[DFT-r2SCAN] RbHgF₅ (C2/m): √⟨u²⟩ per Cartesian component for Rb at 298 K = 0.167 angstrom, √⟨u²⟩ per Cartesian component for Hg at 298 K = 0.140 angstrom, √⟨u²⟩ per Cartesian component for F at 298 K = 0.196 angstrom